{"compound": "GaTaZr", "space_group": "P4/nmm", "method": "r²SCAN+rVV10", "remark": "doubtful: it includes the strain energy of another functional's geometry", "formation energy from the elements [eV atom⁻¹]": -0.47}